Calculated properties

Formula & Symmetry & Case & Theory & Remark & Result & experiment \\
\hline
PdPtB & Fdd2 & - & HISS & - & density of states N(E) averaged over approximately E$_F$ ± 0.4 eV 0.186 states/eV per atom & - \\
Nb2MnSe4 & C2/m & no spin & PBEsol & - & density of states N(E) averaged over approximately E$_F$ ± 0.4 eV 0.873 states/eV per atom & - \\
La$_3$Cu & Pnma & - & PBEsol & - & density of states N(E) averaged over approximately E$_F$ ± 0.4 eV 1.290 states/eV per atom & - \\
CoNi4Fe3 & I4/mmm & on the lattice of CoPt4Fe3 & v2-sregTM & doubtful: the cells may be in different spin or electronic states, so their differences needn't come from the stated change & density of states N(E) averaged over approximately E$_F$ ± 0.4 eV 0.888 states/eV per atom; spin polarization near E$_F$ -49.39 % & - \\
InGaBi$_2$ & Amm2 & - & OFR2 & - & density of states N(E) averaged over approximately E$_F$ ± 0.4 eV 0.128 states/eV per atom & - \\
MoWRu6Ge8 & R3 & - & mBEEF & - & density of states N(E) averaged over approximately E$_F$ ± 0.4 eV 0.569 states/eV per atom & - \\
In$_6$N$_3$PAs$_2$ & P3m1 & - & SG4 & - & density of states N(E) averaged over approximately E$_F$ ± 0.4 eV 0.123 states/eV per atom & - \\
PtNiAl$_2$ & Pm-3m & - & vdW-DF2 & - & density of states N(E) averaged over approximately E$_F$ ± 0.4 eV 0.400 states/eV per atom & - \\
CaAgF$_4$ & I4/mcm & - & OFR2 & - & density of states N(E) averaged over approximately E$_F$ ± 0.4 eV 0.441 states/eV per atom & - \\
tetrataenite (NiFe) & - & +1.5% [100] uniaxial strain & PBEsol & not the ground state & density of states N(E) averaged over approximately E$_F$ ± 0.4 eV 1.278 states/eV per atom; maximum site-projected spin moment 2.380 μ_B; elastic strain energy 1.944 meV/atom; uniaxial stress (+ tensile, − compressive) 3.740 GPa & unstrained Fe0.5Ni0.5 (alloy, Fm-3m): ordered moment 2.6 μB (for Fe, neutron diffraction and magnetometry) \\
violarite (FeNi$_2$S$_4$) & - & - & PBEsol & - & density of states N(E) averaged over approximately E$_F$ ± 0.4 eV 0.559 states/eV per atom & - \\
Sn3Te & I-4 & - & WC & - & density of states N(E) averaged over approximately E$_F$ ± 0.4 eV 0.535 states/eV per atom & - \\
HfZr$_3$SiC$_2$ & Cmcm & - & HSE06 & - & density of states N(E) averaged over approximately E$_F$ ± 0.4 eV 0.339 states/eV per atom & - \\
Ga$_2$NSb & P3m1 & - & r²SCAN & - & density of states N(E) averaged over approximately E$_F$ ± 0.4 eV 0.254 states/eV per atom & - \\
ZrV$_2$WN$_2$ & I-4m2 & - & r²SCAN & - & density of states N(E) averaged over approximately E$_F$ ± 0.4 eV 0.474 states/eV per atom; total energy with respect to the P4mm-ordered phase -91.63 meV/atom & - \\
Ni$_8$CuAu$_3$ & P-6m2 & pressure: 6 GPa & PBEsol & - & density of states N(E) averaged over approximately E$_F$ ± 0.4 eV 1.706 states/eV per atom; spin polarization near E$_F$ -37.90 %; maximum site-projected spin moment 0.404 μ_B & - \\
MgSb2 & Cmce & - & PBEsol & doubtful & density of states N(E) averaged over approximately E$_F$ ± 0.4 eV 0.177 states/eV per atom & - \\
Y$_2$NiPdAs$_2$ & Pmc2$_1$ & +1.6% [010] uniaxial strain & TPSS & - & density of states N(E) averaged over approximately E$_F$ ± 0.4 eV 0.426 states/eV per atom & - \\
MgCu$_5$S$_5$Se & P3m1 & - & r²SCAN & - & density of states N(E) averaged over approximately E$_F$ ± 0.4 eV 0.669 states/eV per atom & - \\
TiRhCoGa & I-4m2 & - & r²SCAN & - & density of states N(E) averaged over approximately E$_F$ ± 0.4 eV 0.328 states/eV per atom; maximum site-projected spin moment 1.356 μ_B & - \\
CoIrAg$_{14}$ & Cmmm & - & HSE06 & - & density of states N(E) averaged over approximately E$_F$ ± 0.4 eV 0.270 states/eV per atom; spin polarization near E$_F$ 0.03 %; maximum site-projected spin moment 2.041 μ_B & - \\
Mn$_7$Pd$_9$ & I4/mmm & (110) in-plane biaxial strain of +2.4% & BEEF-vdW & not the ground state & density of states N(E) averaged over approximately E$_F$ ± 0.4 eV 0.454 states/eV per atom; spin polarization near E$_F$ -33.90 %; maximum site-projected spin moment 3.994 μ_B & - \\
U$_4$Te$_3$O$_4$ & I4/mmm & - & r²SCAN & doubtful & density of states N(E) averaged over approximately E$_F$ ± 0.4 eV 0.856 states/eV per atom; spin polarization near E$_F$ 98.84 % & - \\
Ti$_6$C$_3$S$_2$ & C2/m & (100) in-plane biaxial strain of +2%, no out-of-plane cell relaxation & PBEsol & - & density of states N(E) averaged over approximately E$_F$ ± 0.4 eV 0.526 states/eV per atom; elastic strain energy 11.16 meV/atom; average of the two in-plane principal stresses (tension taken as positive) 6.688 GPa & - \\